According to r2SCAN+rVV10, Cu1 Ni2 S6 [C2/m] has an energy of formation of -0.3 eV/atom. At the SevenNet-l3i5 (machine-learned potential) level, VFeCoAg [Pmmm] shows an energy of formation of 0.3 eV/atom. According to r2SCAN meta-GGA, Hf7 Mn2 [C2/m] has an energy of formation of 0.0 eV/atom. According to RPA@PBEsol, Mo1 Pt2 [P6/mmm] (remark: doubtful: it includes the strain energy of another functional's geometry) has an energy of formation of -0.2 eV/atom. At the SOGGA11 level, Co1 Fe6 Ni6 Pd1 Pt2 [Cm] (remark: doubtful: it includes the strain energy of another functional's geometry) shows an energy of formation of 0.0 eV/atom. According to AM05, Fe1 Hf2 Ir3 [Cmmm] (remark: doubtful: it includes the strain energy of another functional's geometry) has an energy of formation of -0.7 eV/atom. At the GGA-PBEsol level, Ag3TiF7 [R3m] shows an energy of formation of -2.0 eV/atom. According to vdW-DF3-opt1, Ag2 Cu2 Ga1 In1 Sc2 [P4̄m2] has an energy of formation of -0.3 eV/atom.